Simulation summary

formula & system & functional & remark & result \\
\hline
anatase TiO$_{2}$ supercell of 8 formula units with 1 Ti replaced by Sc and 1 Li added interstitially & most favorable arrangement found, P1 symmetry, no external stress, a ≤ b in the ideal anatase frame & PBEsol & not checked against measurements; functionals give different space groups & unit-cell edge length a 3.817 Å; b 3.849 Å; unit-cell edge length c 9.506 Å; V per formula unit 34.91 Å³; maximum deviation of the cell angles from 90° 0.1 degrees \\
aqueous cleavage of the Si-Sb bond of SiH2(OH)-SbH2 (a cluster model of antimony-doped silicon) by OH⁻ & microsolvated by 3 extra waters, 1 mol/L etchant, associative route & ωB97M-V/SMD//B3LYP-D4 & this method missed its lab check & ΔG(separated reactants → reactant complex) at 25 °C -11.3 kJ mol⁻¹; ΔG$_{TS1}$ relative to the sum of the isolated reactants (Si–O bond making, T = 25 °C) 40.8 kJ mol⁻¹; G(first intermediate, adduct) − G(separated reactants) at 25 °C -3.8 kJ mol⁻¹; Gibbs free energy of the second intermediate (bond cleaved, new group on the central atom) relative to the separated reactants at 25 °C -54.1 kJ mol⁻¹; relative Gibbs energy of the third transition state (hydrogen transfer, 25 °C, separated reactants = 0) -19.2 kJ mol⁻¹; Gibbs free energy change from the separated reactants to the product complex at 25 °C -81.3 kJ mol⁻¹ \\